First-principles data

Task: estimate the DFT-HSE06 result for RbMg4P2As [P4/mmm] (+3.6% strain along the [100] axis, no transverse cell relaxation).
Answer: calculated bandgap energy 1.8 eV

Task: estimate the DFT-PBEsol result for ZnAl2SeTe3 [P1] (uniaxially strained by -2.25% along [001]).
Answer: wavenumber of the lowest-lying optical phonon at the Brillouin zone centre (negative if imaginary) 62.07 cm⁻¹, ⟨ε∞⟩ 8.314 and long-wavelength index of refraction (isotropic average) 2.884

Task: estimate the r2SCAN0 result for HgSc2Se2Te2 [C2] ((001) biaxial strain, ε = +1.5%).
Answer: calculated direct gap Eg,dir 2.962 eV

Task: estimate the DFT-PBEsol result for Ga3Al3P2Sb4 [P3m1] (in the Ga3Al3As2Sb4 lattice).
Answer: wavenumber of the lowest-lying optical phonon at the Brillouin zone centre (negative if imaginary) 32.82 cm⁻¹

Task: estimate the DFT-HSE06 result for Mg3RhGa2 [Immm] (+2% strain along the [100] axis, no transverse cell relaxation) (remark: doubtful: it relaxed to a cell whose proportions differ from the given one's by over 8%).
Answer: density of electronic states g(E) within roughly 0.2 eV on either side of the Fermi level 0.381 states/eV per atom, energy relative to the unstrained structure 2.571 meV atom⁻¹ and σ (uniaxial, tension positive) 1.810 GPa

Q: What does PET-OMat-S (machine-learned potential) give for TaRhGe [F-43m]?
A: The Hill-averaged shear modulus GH is 56.51 GPa, the Young's modulus (Voigt–Reuss–Hill average) is 155.0 GPa, the elastic stiffness c11 is 252.1 GPa, the elastic stiffness c12 is 174.6 GPa, the elastic stiffness c44 is 72.80 GPa and the isotropic Poisson ratio (VRH) is 0.371.

Q: What does DFT-PBEsol give for Zn5S4Se [Cm]?
A: The formation energy per atom is -0.8 eV/atom.

Q: What does WC give for BaSbAsO6 [P312]?
A: The effective mass of electrons is 0.43 m0.